Calculated properties

With r²SCAN+rVV10, we obtain for CsNa(OH)<sub>2</sub>·4H<sub>2</sub>O (No. 99) a magnetic moment per atom of 0.00 μB per atom.

Calculations on chalcopyrite CuAlSe2 (I-42d) with r²SCAN+rVV10 yield a magnetic moment per atom of 0.00 μB per atom.

With DFT-HSE06, we obtain for BeB2O4 (Pna21) a magnetic moment per atom of 0.00 μB per atom.

Measurements on Au4Mn (I4/m) find a saturation moment per atom of 0.83 μB (macroscopic magnetization). Calculations on Au<sub>4</sub>Mn (No. 62) with DFT-PBE yield a magnetic moment per atom of 0.84 μB per atom.

With r²SCAN+U, we obtain for CrRbF<sub>3</sub> (No. 15) a magnetic moment per atom of 0.80 μB per atom.

With DFT-PBE, we obtain for ZnRuLu<sub>2</sub> (No. 225) a magnetic moment per atom of 0.00 μB per atom.

With DFT-HSE06, we obtain for akimotoite (MgSiO3) (R-3) a magnetic moment per atom of 0.00 μB per atom.

Calculations on LuAsTe (No. 129) with DFT-r2SCAN yield a magnetic moment per atom of 0.00 μB per atom.

With r²SCAN+rVV10, we obtain for bismuth niobate (No. 52) a magnetic moment per atom of 0.00 μB per atom.

Calculations on Cs2NaPbF6 (Fm-3m) with r²SCAN+U yield a magnetic moment per atom of 0.00 μB per atom.

With r²SCAN+rVV10, we obtain for GeSbI<sub>2</sub> (No. 164) a magnetic moment per atom of 0.00 μB per atom.

With r²SCAN+rVV10, we obtain for InI<sub>2</sub>Br (No. 12) a magnetic moment per atom of 0.00 μB per atom.

Calculations on NaZnAlSb2 (I-4m2) with HSEsol yield a magnetic moment per atom of 0.00 μB per atom.

With DFT-r2SCAN, we obtain for VKN<sub>2</sub> (No. 64) a magnetic moment per atom of 0.00 μB per atom.

With DFT-r2SCAN, we obtain for U<sub>3</sub>P<sub>2</sub>S<sub>2</sub> (No. 82) a magnetic moment per atom of 1.14 μB per atom.

With r²SCAN+U, we obtain for VCaLiO<sub>4</sub> (No. 74) a magnetic moment per atom of 0.00 μB per atom.

With r²SCAN+U, we obtain for Mn<sub>2</sub>Fr<sub>9</sub>O<sub>2</sub>F<sub>9</sub> (No. 44) a magnetic moment per atom of 0.00 μB per atom.

Calculations on VCrN<sub>2</sub> (No. 194) with DFT-r2SCAN yield a magnetic moment per atom of 0.00 μB per atom.

With DFT-r2SCAN, we obtain for GdWP (P-62m) a magnetic moment per atom of 1.97 μB per atom.

With DFT-r2SCAN, we obtain for MnSb2O4 (P42/mbc) a magnetic moment per atom of 0.00 μB per atom.

Calculations on NaAu3Ga2 (P6/mmm) with DFT-PBE yield a magnetic moment per atom of 0.00 μB per atom.

Calculations on Pb2O3 (R-3) with DFT-r2SCAN yield a magnetic moment per atom of 0.00 μB per atom.

With DFT-r2SCAN, we obtain for CrBe<sub>3</sub>N<sub>4</sub> (No. 31) a magnetic moment per atom of 0.00 μB per atom.

Calculations on ZrKCs<sub>2</sub>OF<sub>5</sub> (No. 107) with DFT-r2SCAN yield a magnetic moment per atom of 0.00 μB per atom.

Calculations on Ru<sub>5</sub>FeSc<sub>2</sub>B<sub>2</sub> (No. 127) with DFT-r2SCAN yield a magnetic moment per atom of 0.00 μB per atom.

With DFT-r2SCAN, we obtain for Li<sub>4</sub>Ca<sub>3</sub>O<sub>8</sub>B<sub>2</sub> (No. 12) a magnetic moment per atom of 0.00 μB per atom.

With r²SCAN+U, we obtain for V<sub>5</sub>Rb<sub>3</sub>O<sub>14</sub> (No. 157) a magnetic moment per atom of 0.00 μB per atom.

Calculations on Ba<sub>2</sub>SbCl (No. 62) with DFT-r2SCAN yield a magnetic moment per atom of 0.00 μB per atom.

With DFT-r2SCAN, we obtain for Co<sub>5</sub>CeP<sub>3</sub> (No. 63) a magnetic moment per atom of 0.09 μB per atom.

Calculations on YLiTe<sub>2</sub> (No. 156) with DFT-r2SCAN yield a magnetic moment per atom of 0.00 μB per atom.

Calculations on RuRbClF<sub>4</sub> (No. 46) with DFT-r2SCAN yield a magnetic moment per atom of 0.00 μB per atom.

Calculations on TaRbOF<sub>4</sub> (No. 12) with r²SCAN+rVV10 yield a magnetic moment per atom of 0.00 μB per atom.